Calculated properties

compound & space group & system & theory & remark & result \\
\hline
gaseous Si(NH2)(NMe2) & - & name: amido(dimethylamido)silicon & binary-encounter-Bethe (BEB) theory on G0W0 levels//ωB97X-D3(BJ) & not checked against measurements & total EI cross section (70 eV) 15.0 Å²; total EI cross section (100 eV) 14.4 Å²; total EI cross section (200 eV) 11.2 Å²; total EI cross section (500 eV) 6.48 Å²; total EI cross section (1000 eV) 3.90 Å² \\
hydroxylated α-Al$_{2}$O$_{3}$(0001) surface with 5.1 nm⁻² terminal and 5.1 nm⁻² bridging OH & - & reaction O-H* + MgCp2 → O-Mg(C5H5)* + CpH (first ligand exchange), 1.37 nm² cell & HSE06-D3(BJ)//r2SCAN+rVV10 & not checked against measurements; other bonds change too & E(separated products) − E(separated reactants) -1.14 eV; net energy change for adsorption plus surface reaction, starting from separated reactants and excluding product desorption -1.94 eV; desorption energy of the gas-phase product 0.80 eV \\
interstitial O near the interface of amorphous Al2O3 on monolayer MoS2 & - & 0.4 Å into the monolayer MoS2 from interface 1, bonded to 1 S at charge 0, bonded to 2 Al + 1 H at charge -2, Fermi level at the VBM of monolayer MoS2, against O2 molecules & r2SCAN+rVV10 & one site in one model; includes a wider rearrangement of the stack; the defect moves or rebonds away from this site; not converged with the cell's size; not checked against measurements & ΔH$_{f}$ (q = 0) -0.50 eV \\
the aqueous cleavage of the Si-C bond of SiF3-CH2SiH3 (a cluster model of SiC or SiCO) by OH⁻ with N(CH3)4⁺ & - & 3 further explicit waters, etchant at 1 mol/L, its parts already together, associative path & ωB97M-V/SMD//B3LYP-D4 & this method missed its lab check & E$_{el}$(reactant complex) − E$_{el}$(separated reactants) -27.5 kJ mol⁻¹; electronic energy of the intermediate (IM, adduct) relative to the separated-reactant asymptote -135.3 kJ mol⁻¹; electronic energy of the second transition state relative to the separated reactants (Si-O forms, Si-C breaks and H transfer) 8.4 kJ/mol; relative electronic energy of the product complex (separated reactants set to zero) -219.9 kJ mol⁻¹ \\
gas-phase protolysis WH2Cp2 + PH3 → WH(PH2)Cp2 + H2 & - & - & ωB97M-V on a saddle from the learned potential OrbMol-v2 & not checked against measurements; DFT didn't confirm this saddle & ΔE$_{el}$(separated reactants → TS) for step 1 of 2 on the singlet potential energy surface 371.9 kJ mol⁻¹; ΔE$_{el}$(separated reactants → TS) for step 2 of 2 on the singlet potential energy surface 431.0 kJ mol⁻¹ \\
atomic O adsorbed on Ir(111) precovered with 7.8 Cl per nm² & - & 1.03 nm² cell & rev-vdW-DF2 & the layer rearranges into a higher form than its reference, and a lower one may exist; the search may have missed a lower arrangement of the layer & adsorbate net charge from Bader charge analysis -0.76 e; adsorbate-induced work function change -0.08 eV; highest harmonic vibrational frequency of the adsorbate 491 cm^-1 \\
free-standing (01-11) film of 6 cation layers cut from hexagonal (P-3m1) La$_{2}$O$_{3}$ & - & indexed on a 3.9 × 3.9 × 6.1 Å cell, 2×1 cell, with 2 × (O added as a peroxide) on each face per 55 Å² cell & r2SCAN+rVV10 & not checked against measurements & interlayer relaxation between cation layers 1 and 2 relative to the bulk (numbered from the surface, averaged over both faces) 2.3 %; interlayer relaxation between cation layers 2 and 3 relative to the bulk (numbered from the surface, averaged over both faces) 0.5 %; interlayer relaxation between cation layers 3 and 4 relative to the bulk (numbered from the surface, averaged over both faces) -0.3 % \\
Ge(111), with one H on each top Ge atom & - & etch step (*Ge)Si(OH)3 + H(g) → *Ge• + SiH(OH)3(g) (H• breaking the last Si-Ge back bond, from the Si side), 1.25 nm² cell & RPBE//r2SCAN+rVV10 & r2SCAN+rVV10 missed its lab check on barriers; no saddle was found; semilocal DFT tends to lower or remove radicals' barriers & overall barrier including desorption (largest rise from any state to a later one) 0.00 eV \\
non-crystalline In–Ga–Zn oxide with [In]:[Ga]:[Zn] = 3:1:1 & - & In atom (with a share of the trapped electrons; neighbours O at 2.15, 2.15, 2.21, 2.26 and 2.29 Å; nearest metal Ga at 3.02 Å; 2.08 Å from the defect) at an O vacancy (charge 0; the missing O was bonded to 4 In; nearest metals In at 1.8 Å, In at 2.1 Å, In at 2.4 Å, In at 2.6 Å and In at 3.8 Å) & LAK on r2SCAN geometries & such values missed their lab check, which had only other elements; a learned potential made the glass & ¹¹⁵In quadrupolar coupling constant C_Q 105 MHz; quadrupolar asymmetry parameter η$_{Q}$ 0.36 \\
the aqueous cleavage of the In-O bond of In(OH)2(H2O)-OZn(OH)(H2O)2 (a cluster model of an oxide of In, Ga, Zn or Sn, such as IGZO or ITO) by HCl & - & 3 further explicit waters, etchant at 1 mol/L, its parts already together, an alternative to the lowest path found, a path on which the metal first binds the new group & ωB97M-V/C-PCM//B3LYP-D4 & this method missed its lab check; the metal has fewer neighbors than in many solids, so may react far more easily than its film; the metal may hold too few waters; ωB97M-V's barriers on metals are below measured ones; forms with a further bridge, which can be much lower, were left out & Gibbs free energy barrier at 25 °C (largest rise from the reactants or any preceding minimum) 45.5 kJ mol⁻¹ \\
pristine MgO (100) facet & - & C atom (bonded to 3 H and C; one of 6 alike) of intact adsorbed SiH2(NHtBu)2, coverage 0.71 per nm² & r2SCAN+rVV10 & - & minimum bond distance r$_{min}$(C–H) 1.09 angstrom; maximum C–H bond length 1.10 angstrom; r(C-C) 1.53 angstrom; vertical position with respect to the top non-H surface atom prior to adsorption 3.4 angstrom \\
otherwise H-covered Si(110) & - & band of the wag of BH2 bonded to Ge (one mode per cell) at the reacting site after the step BH3(g) → BH2* + H* (at two bonded surface atoms (bare Ge and bare Ge)), 1.3 nm² cell & rev-vdW-DF2 & the product may have lower forms & harmonic vibrational wavenumber ν̃ 826 cm^-1 \\
AlN & - & O–C defect pair ($\mathrm{O_{N}}$–$\mathrm{C_{N}}$), charge +1, spin 1/2, about C1 symmetry, nucleus: C with 4 Al at 1.91 to 2.04 Å, part of the defect and with the most spin & HSE06 & - & smallest-magnitude principal value of the ¹³C hyperfine tensor -35.0 MHz; A(¹³C) principal value (second largest in magnitude) -35.5 MHz; principal ¹³C hyperfine coupling constant of largest magnitude 130 MHz; core-polarization contribution to the ¹³C isotropic hyperfine coupling constant -61.4 MHz \\
substitutional In on the Ni site in amorphous Ni$_{55}$W$_{45}$ & - & mean over sites & PBEsol on r2SCAN geometries & not checked against measurements; a learned potential made the glass & formation energy of the substitutional atom, bulk In and Ni references 1.35 eV \\
monoclinic O$_{2}$Zr & No. 14 & Si–Nb defect pair ($\mathrm{Si_{Zr}}$–$\mathrm{Nb_{Zr}}$), charge -1, spin 1, about C1 symmetry, nucleus: Nb with 7 O at 2.15 to 2.30 Å, part of the defect and with the most spin & PBEsol on HSE06 geometries & - & net spin within the atom's Voronoi cell 1.291 electrons \\
non-crystalline In–Ga–Zn oxide with [In]:[Ga]:[Zn] = 1:3:2 & - & O atom (neighbours Zn at 1.93 Å (which has 5 O), Ga at 1.94 Å (3 O), Zn at 2.10 Å (4 O), Zn at 2.10 Å (4 O); 3.27 Å from the defect) at an O vacancy (charge 0; the missing O was bonded to 2 Ga and 2 Zn; nearest metals Zn at 1.5 Å, Ga at 1.5 Å, Zn at 2.3 Å, Ga at 2.3 Å and Ga at 3.5 Å), 1 eV broadening, energy scale calibrated to ZnO's measured peak & r2SCAN with a full core hole & not checked against measurements; a learned potential made the glass & O K-edge σ$_{abs}$ at peak 1 of 2 1.12 Mb; maximum cross-section σ$_{max}$ of O K-edge absorption peak 2 of 2 0.54 Mb \\
aqueous [Pt(C$_{2}$O$_{4}$)(OH)$_{2}$(H$_{2}$O)$_{2}$] complex & - & octahedral, singlet, ligand bound by 2 carboxyl O; ligand, in any protonation state: oxalate & B3LYP-D4/C-PCM with 12 explicit outer waters & - & mean length of the Pt–O bonds to the ligand's carboxyl donors 2.016 angstrom; average Pt–O(hydroxide) bond length 1.994 angstrom; average platinum–water bond length 2.052 angstrom; H-bond count with outer waters (solute as donor) 6; number of hydrogen bonds accepted from outer-sphere water molecules 5 \\
single Cl atom adsorbed on clean TiC(100) & - & - & r2SCAN+rVV10 & this method missed its lab check on barriers & adatom migration barrier for hopping in the most favourable direction 0.229 eV \\
the reactant complex of the gas-phase abstraction Cu(hfac)(cod) + OH → Cu(cyclo[CH2CH2CHCHCH2CHCHCH])(hfac) + H2O & - & doublet; cod: 1,5-cyclooctadiene, hfac: hexafluoroacetylacetonate & r2SCAN-D4//ωB97X-D3(BJ) & not checked against measurements & relative enthalpy ΔH at 298 K (isolated reactants taken as zero) -135.5 kJ mol⁻¹ \\
Co(0001) (clean surface) & - & ordered monolayer of the carboxylic acid C12H22O2 (R-COOH → RCOO* + ½ H2, R = undec-10-enyl), 3.81 molecules per nm², 1 per cell & r2SCAN+rVV10 on rev-vdW-DF2 geometries & not checked against measurements; uncertain by about 0.2 μB & change in spin moment of the ferromagnetic slab upon adsorption 0.4 μB per molecule \\
rhombohedral BaO$_{3}$Ti & - & Be incorporated on the Ba sublattice & r2SCAN with HSE06 band edges & the carriers may be the host's own; a charge may not be stable & most positive stable charge 2 e \\
bare wurtzite ZnO(10-10) & - & ordered monolayer of the phosphonic acid C12H11O3P (R-PO(OH)2 → RPO3H* + H*, R = biphenyl-4-yl, H* on a surface anion) & optB88-vdW on rev-vdW-DF2 geometries & not checked against measurements; a small difference, which magnifies errors; at one density or more, protons moved, so the layer isn't quite the equation's product & differential reaction energy per molecule from 2.39 to 2.98 molecules/nm² (negative = favorable) -4.3 eV; differential reaction energy per molecule from 2.98 to 3.98 molecules/nm² (negative = favorable) -3.4 eV \\
a-GaZnO (Ga:Zn = 1:5) & - & Zn atom (bonded to 4 O; 3.22 Å from the defect) at an O vacancy (charge 0; the missing O was bonded to 1 Ga and 2 Zn; nearest metals Zn at 1.6 Å, Zn at 1.6 Å, Ga at 2.4 Å, Zn at 2.7 Å and Zn at 2.8 Å) & LAK on r2SCAN geometries & such values missed their lab check; a learned potential made the glass; the sign means little, as η is near 1 & QCC C_Q for Zn-67 8.8 MHz \\
gas-phase reaction MgCp(SiH3) → MgCp + SiH3 & - & - & a collision-limit estimate on r2SCAN-D4//PBE0-D3(BJ) & not checked against measurements & log10 of the upper limit to the high-pressure-limit rate constant (s⁻¹) at 200 °C -8.6; log10 of the upper limit to the high-pressure-limit rate constant (s⁻¹) at 300 °C -4.0; log10 of the upper limit to the high-pressure-limit rate constant (s⁻¹) at 400 °C -0.8 \\